Simulation summary

| formula | symmetry | case | method | remark | result |
|---|---|---|---|---|---|
| ZrTi2VN4 | R-3m | - | HSE06 | - | density of states N(E) averaged over approximately E<sub>F</sub> ± 0.4 eV 0.357 states/eV per atom |
| CoFe | - | (110) film, about 8 Å thick, with Pt for the outermost Fe | r2SCAN | - | magnetic moment 1.79 μB per atom |
| ZrTiSi | - | thin (001)-oriented layer, about 7 Å thick (on the ordered crystal's own axes), with Hf for the outermost Zr | WC | - | density of states N(E) averaged over approximately E<sub>F</sub> ± 0.2 eV 1.008 states/eV per atom |
| LaNiO<sub>3</sub> | R-3c, #167 | hafnium incorporated on the lanthanum sublattice, 1 in 8 | HSE06 | doubtful: the k-mesh, or the interpolation on it, may be too coarse | density of states N(E) averaged over approximately E<sub>F</sub> ± 0.4 eV 0.073 states/eV per atom |
| GaB<sub>3</sub>N<sub>3</sub>P | P3m1, #156 | - | rev-vdW-DF2 | - | harmonic mean of the directional hole effective masses 0.372 m0 |
| ordered Hf<sub>0.5</sub>Ti<sub>0.5</sub>Br<sub>3</sub> | P-31m, #162 | neutral interstitial hydrogen, 24-atom cell, from the pure elements | r2SCAN | doubtful: it includes the strain energy of another functional's geometry | defect formation enthalpy ΔH<sub>f</sub> 0.51 eV |
| Ba<sub>2</sub>SrSb<sub>2</sub> | P-3m1, #164 | tin incorporated on the antimony sublattice, 1 in 12 | HSE06 | doubtful: it includes the strain energy of another functional's geometry | ΔE<sub>sub</sub> 1.90 eV |
| SbTeBr | P3m1, #156 | - | LDA | - | volume per atom 31.3 Å³/atom |
| K<sub>3</sub>In<sub>2</sub>Br<sub>5</sub> | I4/mmm, #139 | - | PBEsol | - | lowest optical phonon frequency at Γ (imaginary shown as negative) 14.71 cm⁻¹ |
| Na3ScF6 | P21/c | (001) surface, 8.1 Å film | LDA | - | electron affinity 1.17 eV |
| rutile lead dioxide (100) | - | 10.0 Å film | r2SCAN | - | electron affinity 7.33 eV |
| Rb<sub>2</sub>KAs | P6<sub>3</sub>/mmc, #194 | - | SevenNet-0 (machine-learned potential) | - | lowest optical phonon frequency at Γ (imaginary shown as negative) 42.26 cm⁻¹ |
| Ag<sub>2</sub>CdSiS<sub>3</sub>Se | Cm, #8 | - | MS0 | doubtful: it includes the strain energy of another functional's geometry | enthalpy of formation -0.42 eV atom⁻¹ |
| Ag<sub>5</sub>Sn (100) | Cmmm, #65 | 6.3 Å film | PBEsol | - | surface formation energy 0.99 J/m^2 |
| ScHfIr<sub>2</sub> (100) | I4/mmm, #139 | 6.6 Å film | BEEF-vdW | doubtful: it includes the strain energy of another functional's geometry | surface formation energy 1.85 J/m^2 |
| TaWS<sub>3</sub>Se | Cm, #8 | - | rVV10 | - | bulk modulus B<sub>0</sub> 55 GPa |
| HfTi<sub>2</sub>NbN<sub>4</sub> | P4mm, #99 | chromium incorporated on the titanium sublattice (site 1 of 2), 1 in 8 | r2SCAN | doubtful: it includes the strain energy of another functional's geometry | ΔE<sub>sub</sub> 2.76 eV |
| Zr<sub>2</sub>GaSb<sub>3</sub> | P-4m2, #115 | zinc incorporated on the gallium sublattice, 1 in 4 | r2SCAN | - | lattice constant a 3.933 Å; c 8.761 Å; mean distance between the dopant and its 8 nearest neighbours 2.902 Å; ΔV<sub>atom</sub>/V<sub>atom</sub> -0.033 % |
| MgY<sub>2</sub>CoO<sub>6</sub> (11-20) | R-3, #148 | 10.8 Å film | PBEsol | - | magnetic moment 0.20 μB per atom |
| YPt<sub>2</sub>Al | R-3m, #166 | - | SevenNet-l3i5 (machine-learned potential) | without LO-TO splitting | highest-frequency Γ mode without LO–TO splitting 310 cm⁻¹ |
| TaNb<sub>2</sub>O<sub>6</sub> (001) | P4<sub>2</sub>/mnm, #136 | 8.7 Å film | r2SCAN | - | density of states N(E) averaged over approximately E<sub>F</sub> ± 0.2 eV 0.410 states/eV per atom |
| K<sub>2</sub>YO<sub>6</sub>I (110) | Fm-3m, #225 | 8.7 Å film | r2SCAN+D3(BJ) | - | electron affinity 3.69 eV |
| Pt<sub>5</sub>Al (110) | P4/mmm, #123 | 5.9 Å film | HSE06 | - | computed bandgap 0.00 eV |
| Sr<sub>2</sub>AgZn<sub>4</sub>Ga<sub>3</sub> | P-4m2, #115 | neutral zinc interstitial, 30-atom cell, from the pure elements | GAM | doubtful: it includes the strain energy of another functional's geometry | defect formation enthalpy ΔH<sub>f</sub> 2.21 eV |